formula & symmetry & case & method & remark & result \\
\hline
ZrCo2Al & Fm-3m & Ge substituting for Al, 1 in 8 & DFT (r2SCAN) & - & substitution energy 0.19 eV \\
HfRu$_6$Zn & #187 & - & DFT (r2SCAN) & - & elastic constant C$_{33}$ 422.1 GPa; elastic constant C$_{44}$ 68.67 GPa; VRH Poisson's ratio 0.365; v$_L$ (polycrystal) 5.294 km s⁻¹; isotropic aggregate V$_S$ 2.441 km s⁻¹; θ$_D$^el 336.6 K \\
MgLaSi$_2$ & #141 & (110) facet, 6.0 Å slab & vdW-DF & doubtful: it includes the strain energy of another functional's geometry & surface energy per unit area 1.01 J/m² \\
Pd$_3$Te$_4$ & #227 & S substituting for Te (S$_\text{Te}$), dopant: S, 12.5% & DFT (r2SCAN) & - & lattice constant a 11.10 angstrom; average distance from the dopant site to its 4 nearest neighbors 2.472 angstrom; per-atom volume change ΔV/V$_0$ -4.039 % \\
YInSe$_3$ & #160 & I substituting for Se (I$_\text{Se}$) (next to 1 In), 1-in-21 replacement & DFT (LDA) & doubtful & theoretical largest E$_g$ near the Fermi energy 0.507 eV \\
ordered Mg$_{0.5}$Zn$_{0.5}$Se & #31 & - & HSEsol & - & theoretical smallest direct gap 2.758 eV \\
Pd$_2$Si (dipalladium silicide) & #157 & Rh substituting for Pd (Rh$_\text{Pd}$) (4-fold site), 1-in-18 replacement & r2SCAN-L & doubtful: it includes the strain energy of another functional's geometry & substitution energy -0.20 eV \\
In$_2$Al$_2$PSb$_3$ & #6 & neutral Sb vacancy (V$_\text{Sb}$) (site 1 of 3), cell size N$_{atoms}$ = 32 & MS1 & doubtful & net magnetic moment of the simulation cell (spin only) 0.259 μB; maximum local spin moment 0.024 μB \\
CdInSbSe & - & (11-20)-cut slab, roughly 9 angstroms thick, using the ordered phase's crystallographic axes & mTASK & - & E$_{vac}$ − E$_{CBM}$ 3.01 eV \\
Ta$_2$W$_4$Mo & #8 & neutral W vacancy (V$_\text{W}$) (site 1 of 4), vs. pure elements, 28 atoms/cell & DFT (r2SCAN) & - & formation enthalpy 4.40 eV \\
LaRhSn & #189 & (10-10) facet, 12.8 Å slab & DFT-PBEsol & - & E$_{vac}$ − E$_F$ 2.79 eV \\
ZrPt$_2$Se$_4$Te$_2$ & #8 & 2D sheet, layer number N = 1 & HSE06+D3(BJ) & - & theoretical smallest direct gap 0.750 eV \\
Ge$_7$SSe$_2$Te$_4$ & #8 & - & DFT (r2SCAN) & - & lattice constant a 7.705 angstrom; unit cell dimension b 4.063 angstrom; c-axis length 23.46 angstrom \\
InSbS$_4$ & #10 & 2D sheet, 3 layers thick & GLLB-SC & - & theoretical bandgap energy 1.11 eV \\
MnFe$_2$Co$_4$Pd$_2$ & #156 & Ga substituting for Co (Ga$_\text{Co}$) (next to 9 Co and 3 Pd), dopant: Ga, 6.25% & DFT-PBEsol & doubtful: the cells may be in different spin or electronic states, so their differences needn't come from the stated change & near-Fermi-level density of states (DOS, window half-width ≈ 0.4 eV) 1.259 states/eV per atom; spin polarization P close to the Fermi level -33.63 %; net magnetic moment of the simulation cell (spin only) 46.84 μB \\
AlB2-type titanium diboride & - & (10-11) facet, 10.1 Å slab & HSE12s & - & near-Fermi-level density of states (DOS, window half-width ≈ 0.2 eV) 0.231 states/eV per atom \\